Within SOGGA, a (001)-oriented surface of LaRhSi2 (lanthanum rhodium silicide) (space group Cmcm, #63) (6.3 Å slab) is found to have a density of states within about 0.2 eV of the Fermi energy of 0.568 states/eV per atom. Within HSE03, a (110)-cut slab of intermetallic Hf3RhCu2 (t_film ≈ 9 Å, surface ∥ parent {110}_cubic) is found to have a density of states within about 0.2 eV of the Fermi energy of 0.741 states/eV per atom. Within AM05, a (110)-oriented surface of Ti4Ta2C5 (titanium tantalum carbide) (space group C2/m, #12) (8.8 Å slab) is found to have a density of states within about 0.2 eV of the Fermi energy of 0.508 states/eV per atom. Within r²SCAN, the intermetallic Mn2Fe4Co (11-20) surface (space group R3m, #160) (3.6 Å slab) (remark: doubtful) is found to have a density of states within about 0.2 eV of the Fermi energy of 0.622 states/eV per atom and a degree of spin polarisation around E_F of -64.44 %.